Crystal & System & Functional & Remark & Result \\
\hline
clean (111) surface of copper & reaction [C6H6N]* + AlCl3 → Cl* + [C6H6N]AlCl2 at a full inhibitor layer of aniline (bound by aniline → C6H6N* + ½ H2; 5.4 per nm²), 1.48 nm² surface unit cell & r²SCAN+rVV10 & not checked against measurements; a lower path may exist; a surface atom is drawn up, over an unknown barrier; an inhibitor lifts off the surface, over an unknown barrier; from a constrained structure, not a true saddle; includes a rearrangement of the surface & transition-state energy (relative to the separated reactants) 2.02 eV; activation barrier (from the adsorbed state) 2.85 eV \\
a-HfO₂ with a surface OH coverage of 6.7 per nm² & reaction Hf(NMe2)4 → HfC8H24N4(H)* (in which the surface's O-H bond parts, with what it took from the surface in brackets; Hf(NMe2)4 = tetrakis(dimethylamido)hafnium) at a full inhibitor layer of 1-octanethiol (bound by OctSH + OH* → C8H17S* + H2O; 4.2 per nm²), less one molecule per cell,, 1.19 nm² surface unit cell & ωB97M-V//r²SCAN+rVV10 & not checked against measurements; from a constrained structure, not a true saddle; one patch of a glass that a learned potential made; the top may be a constrained point on the way into the layer & transition-state energy (relative to the separated reactants) -0.53 eV; activation barrier (from the adsorbed state) 0.28 eV \\
clean (110) surface of tungsten & reaction WF6 → WF5* + F* at a full inhibitor layer of butanethiol (bound by BuSH → C4H9S* + ½ H2; 6.1 per nm²), less one molecule per cell,, 1.48 nm² surface unit cell & rev-vdW-DF2//r²SCAN+rVV10 & not checked against measurements; a lower path may exist; the inhibitors move aside, over an unknown barrier; the reference layer relaxed to a lower form; the top may be a constrained point on the way into the layer & transition-state energy (relative to the separated reactants) -0.46 eV; shift of the transition-state energy by the inhibitor (inhibited less uninhibited surface, each at its best site) 1.11 eV \\
clean TiN(100) surface & reaction [C6H6N]* + ZrCl4 → Cl* + [C6H6N]ZrCl3 at a full inhibitor layer of aniline (bound by aniline → C6H6N* + ½ H2; 4.5 per nm²), 1.78 nm² surface unit cell & optB88-vdW//r²SCAN+rVV10 & not checked against measurements; from a constrained structure, not a true saddle; the constraint may raise the top & transition-state energy (relative to the separated reactants) 1.14 eV; activation barrier (from the adsorbed state) 1.61 eV \\
amorphous SiO2 with 4.1 OH per nm² & reaction O-[C3H9Si]* + AlH3(NMe3) → O-AlH2(NMe3)* + [C3H9Si]H (AlH3(NMe3) = trihydrido(trimethylamine)aluminium) at a full inhibitor layer of (dimethylamino)trimethylsilane (bound by SiMe3(NMe2) + H* → SiC3H9* + C2H7N; 2.8 per nm²), less one molecule per cell,, 1.45 nm² cell & optB88-vdW//r²SCAN+rVV10 & not checked against measurements; from a constrained structure, not a true saddle; one patch of a glass that a learned potential made; the slab has a lower form & transition-state energy (relative to the separated reactants) 0.30 eV; activation barrier (from the adsorbed state) 1.13 eV \\
(0001)-oriented Ru with a (2×2) superstructure of hcp-bound O (one O per four surface Ru atoms) & reaction MoO2Cl2 → MoO2Cl* + Cl* at a full inhibitor layer of butanethiol (bound by BuSH → C4H9S* + ½ H2; 5.7 per nm²), 1.76 nm² surface unit cell & r²SCAN+rVV10 & not checked against measurements; from a constrained structure, not a true saddle; the inhibitors move aside, over an unknown barrier; the top may be a constrained point on the way into the layer & transition-state energy (relative to the separated reactants) 0.98 eV \\
a-Al₂O₃ with a surface OH coverage of 7.2 per nm² & reaction O-H* + MoO2(acac)2 → O-MoO2(acac)* + Hacac (MoO2(acac)2 = bis(acetylacetonato)dioxomolybdenum) at a full inhibitor layer of (dimethylamino)trimethylsilane (bound by SiMe3(NMe2) + H* → SiC3H9* + C2H7N; 2.7 per nm²), 1.11 nm² surface unit cell & r²SCAN+rVV10 & not checked against measurements; from a constrained structure, not a true saddle; one patch of a glass that a learned potential made; the slab has a lower form; the true top may be higher & transition-state energy (relative to the separated reactants) 0.35 eV; activation barrier (from the adsorbed state) 1.25 eV \\
OH-terminated hexagonal La₂O₃(0001) at a coverage of 10.0 OH nm⁻² & reaction [C6H6N]* + Ru(EtCp)2 → EtCp* + [C6H6N]Ru(EtCp) (Ru(EtCp)2 = bis(ethylcyclopentadienyl)ruthenium) at a full inhibitor layer of aniline (bound by aniline + OH* → C6H6N* + H2O; 3.3 per nm²), less one molecule per cell,, 1.20 nm² surface unit cell & r²SCAN+rVV10 & not checked against measurements; from a constrained structure, not a true saddle; the constraint may raise the top; the slab has a lower form; the surface has many forms, and lower ones may exist; the true top may be higher & transition-state energy (relative to the separated reactants) 3.35 eV; activation barrier (from the adsorbed state) 4.30 eV \\
OH-covered wurtzite CoO(0001) (5.7 bridging OH/nm²) as a model for the native oxide on Co & reaction O-[C6H11]* + Ru(EtCp)2 → O-Ru(EtCp)* + [C6H11]EtCp* (Ru(EtCp)2 = bis(ethylcyclopentadienyl)ruthenium) at a full inhibitor layer of 3-hexyne (bound by hexyne + H* → C6H11*; 2.8 per nm²), less one molecule per cell,, 1.40 nm² surface unit cell & optB88-vdW//r²SCAN+rVV10 & not checked against measurements; a higher saddle may lie on the way; an unconfirmed saddle; this method nearly closes the oxide's gap & transition-state energy (relative to the separated reactants) 1.96 eV; activation barrier (from the adsorbed state) 3.13 eV \\
amorphous MoO3 with 4.1 OH per nm² (a model of molybdenum's native oxide) & reaction MoCl5 → MoCl4* + Cl* at a full inhibitor layer of (dimethylamino)trimethylsilane (bound by SiMe3(NMe2) + H* → SiC3H9* + C2H7N; 2.7 per nm²), less one molecule per cell,, 1.46 nm² cell & HSE06-D3(BJ)//r²SCAN+rVV10 & not checked against measurements; a structure isn't fully relaxed; a surface atom is drawn up, over an unknown barrier; from a constrained structure, not a true saddle; one patch of a glass that a learned potential made & transition-state energy (relative to the separated reactants) -0.07 eV; activation barrier (from the adsorbed state) 1.19 eV; shift of the transition-state energy by the inhibitor (inhibited less uninhibited surface, each at its best site) 0.36 eV \\
amorphous InGaZnO4 with 6.9 OH per nm² & reaction HfCl4 → HfCl3* + Cl* at a full inhibitor layer of butanethiol (bound by BuSH + OH* → C4H9S* + H2O; 5.2 per nm²), 1.16 nm² cell & rev-vdW-DF2//r²SCAN+rVV10 & not checked against measurements; a surface atom is drawn up, over an unknown barrier; one patch of a glass that a learned potential made; the slab has a lower form; the top may be a constrained point on the way into the layer & transition-state energy (relative to the separated reactants) 0.77 eV; shift of the transition-state energy by the inhibitor (inhibited less uninhibited surface, each at its best site) 2.29 eV \\
bare c-TaN(100) (distorted) & reaction Hf(NMe2)4 → Hf(NMe2)3* + NMe2* (Hf(NMe2)4 = tetrakis(dimethylamido)hafnium) at a full inhibitor layer of (dimethylamino)trimethylsilane (bound by SiMe3(NMe2) → SiC5H14N* + ½ H2; 1.9 per nm²), 1.54 nm² surface unit cell & r²SCAN+rVV10 & not checked against measurements; its electronic state is in doubt; the ideal slab's distortion is peculiar to this cell; the top is only an upper limit; the top may be a constrained point on the way into the layer; the top of the way in, as none of the reaction's own was located & transition-state energy (relative to the separated reactants) -0.55 eV; shift of the transition-state energy by the inhibitor (inhibited less uninhibited surface, each at its best site) 2.78 eV \\
wurtzite ZnO(0001) surface hydroxylated with 5.6 OH/nm² at bridging sites & reaction O-H* + Ru(EtCp)2 → O-Ru(EtCp)* + EtCpH (Ru(EtCp)2 = bis(ethylcyclopentadienyl)ruthenium) at a full inhibitor layer of (dimethylamino)trimethylsilane (bound by SiMe3(NMe2) + H* → SiC3H9* + C2H7N; 2.8 per nm²), 1.44 nm² surface unit cell & rev-vdW-DF2//r²SCAN+rVV10 & not checked against measurements; from a constrained structure, not a true saddle; the polar slab has an unscreened field & transition-state energy (relative to the separated reactants) 4.61 eV; activation barrier (from the adsorbed state) 5.07 eV; shift of the transition-state energy by the inhibitor (inhibited less uninhibited surface, each at its best site) 3.60 eV \\